DFT results

Formula  Space group  Method  Result  experiment
β-HgS  F-43m  r2SCAN+rVV10  shear modulus 13 GPa; E 37 GPa  -
BaCu2TiS4  P2  HSE06 hybrid DFT  computed E_gap 2.25 eV  -
Cs2UO4  I4/mmm  r2SCAN meta-GGA  crystal density 6.49 g/cm³; energy relative to competing phases -111 meV atom⁻¹; E_coh per atom 5.44 eV per atom  density = 6.6 g/cm³ (tetragonal, 298 K)
Rh3IrAl4  Im-3m  r2SCAN meta-GGA  ΔEf -1.14 eV per atom  -